r2SCAN shifted to the HSE06 gap run on PrGdV2O8 (I-4m2, No. 119) finished: static refractive index n(0) = 2.02, ε_∞ = 4.09, real refractive index (589 nm) = 2.07, optical anisotropy Δn in the long-wavelength limit = 0.161, birefringence value (Δn) at λ = 589 nm = 0.175, Abbe number V_d = 28
r2SCAN+rVV10 shifted to the HSE06 gap run on SiH4Se (Amm2, No. 38) finished: static refractive index n(0) = 1.81, ε_∞ = 3.26, real refractive index (589 nm) = 1.85, optical anisotropy Δn in the long-wavelength limit = 0.293, birefringence value (Δn) at λ = 589 nm = 0.331, Abbe number V_d = 25
r2SCAN+rVV10 shifted to the HSE06 gap run on C9H7N3 (P-1, No. 2) finished: static refractive index n(0) = 1.94, ε_∞ = 3.77, real refractive index (589 nm) = 2.16, optical anisotropy Δn in the long-wavelength limit = 0.850, birefringence value (Δn) at λ = 589 nm = 1.275, threshold energy for direct absorption of 1 per micrometer = 2.87 eV
r2SCAN shifted to the HSE06 gap run on α-quartz-type GaAsO4 finished: static refractive index n(0) = 1.68, ε_∞ = 2.83, real refractive index (589 nm) = 1.70, optical anisotropy Δn in the long-wavelength limit = 0.019, birefringence value (Δn) at λ = 589 nm = 0.019, Abbe number V_d = 51